Simulation summary

We ran transition-state theory on PBEsol on a single Sn adatom at an A step (with a square microfacet) of Pd(111) (remark: the same calculation in r2SCAN+rVV10 missed its lab check on barriers) and found that its per-path rate constant for adatom hopping on the terrace at 25 °C is 1.6e+10 s⁻¹ and its per-path rate constant for adatom hopping on the terrace at 100 °C is 4.2e+10 s⁻¹.
When a Ga atom (bonded to 4 O; to 6 O without the defect; 2.49 Å from the defect) at an O vacancy holding one H (charge +1; as H on metal; the missing O was bonded to 3 In and 1 Ga; nearest metals In at 2.0 Å, In at 2.4 Å, Ga at 2.5 Å, In at 2.6 Å and In at 2.8 Å) in amorphous In-Ga oxide (In:Ga = 3:1) is calculated with r²SCAN (remark: not checked against measurements; a learned potential made the glass; includes a lasting rearrangement of the glass; without the cell's charged background, about 0.2 eV higher per unit of positive charge; with the core hole its sign may differ), the Ga 1s XPS binding energy shift (initial-state approximation) referenced to the mean of all Ga sites in the defect-free film is 0.18 eV and the initial-state contribution to the Ga 1s binding energy shift, referenced to the same atom with no defect present is 0.16 eV.
When the band of the O-H stretch of weakly hydrogen-bonded OH bonded to Si (one mode per cell) at the reacting site before the step O-H* + O-Ru(C5H5)* → (O)2Ru* + CpH (earlier: RuCp2 binds at O-H and loses Cp as CpH) on a-SiO2 (4.1 OH/nm²) (1.5 nm² supercell) is calculated with r2SCAN+rVV10 (remark: not checked against measurements; one small patch, and a learned potential made the glass), the IR intensity per cell from the dynamic dipole normal to the surface is 0.2 km/mol.
When a complex of titanium on the aluminum site and lithium on the aluminum site (Ti_{Al}–Li_{Al}) in aluminium nitride (charge 0, spin 1/2, about Cs symmetry, nucleus: N with 4 Al at 1.89 to 1.90 Å, 2.89 Å from the atom with the most spin) is calculated with DD-PBE0 on HSE06 geometries, the isotropic hyperfine parameter A_iso of ¹⁴N is 3.53 MHz, the ¹⁴N anisotropic hyperfine constant b (A∥ = a + 2b) is 2.52 MHz, the ¹⁴N nuclear quadrupole coupling constant is 0.20 MHz and the integrated spin magnetization in the atom's Voronoi volume is 0.043 electrons.
We ran HISS on oxygen vacancy with incorporated hydrogen near the interface between amorphous HfO2 and the amorphous SiO2 beneath it (distance from interface 1 into the amorphous SiO2: 5.5 Å) (remark: one site in one model; one charge is only metastable; the passivant doesn't stay bonded at the defect; the same calculation in HSE06 missed its lab check) and found that its (+2/+1) charge transition level above the VBM of amorphous HfO2 is -0.50 eV.
When ZrO2 (space group Pca21) (polar orthorhombic structure, axes b < c < a, in shear on (110) along [001], other stresses relaxed) is calculated with r²SCAN, the lowest Christoffel eigenvalue ρv² over all propagation directions at 7.9% shear strain is 5.6 GPa.
When a C atom (in a molecule with no bond to the surface; bonded to 3 H and C; one of 2 alike) of intact adsorbed 3-hexyne on hydroxyl-terminated α-Al2O3(0001) at a bridging OH coverage of 15.3 nm⁻² (coverage = 0.73/nm2) is calculated with r2SCAN on r2SCAN+rVV10 geometries, the Bader charge on C in the ground state is 0.00 e, the Bader charge on C in the core-hole state, including the charge of the hole is -1.10 e and the Bader electrons gained by the adsorbate upon core-hole creation (overestimates the charge transfer) is 0.06.
We ran rev-vdW-DF2 on SiF3N(CH3)2 adsorbed on Ni/Si-terminated NiSi(010) (axes b < a < c) and found that its shortest N-Si distance (adsorbate N, surface Si) is 2.17 Å, its length of the C–N bond in the adsorbed state is 1.50 Å, its length of the N–Si bond in the adsorbed state is 1.78 Å and its d_max(Si-F) within the adsorbate is 1.59 Å.